First-principles data

| Formula | System | Method | Remark | Bader atomic charge q(Mo) in the electronic ground state [e] | Bader charge on Mo in the core-hole state, including the charge of the hole [e] | Spread of initial-state Mo 3d5/2 binding-energy shifts over like sites (maximum minus minimum) [eV] |
|---|---|---|---|---|---|---|
| pristine Mo(110) | surface Mo atom (bonded to 10 Mo, and to B and Cl of the adsorbate; 0.1 Å above the adsorbate-free surface's top heavy atom; one of 2 alike) beside reacted BCl3 (split into BCl (on Mo) and 2 × Cl (on Mo)), coverage 0.89 per nm² | r2SCAN on r2SCAN+rVV10 geometries | other products may be lower | 0.26 | -0.21 | 0.15 |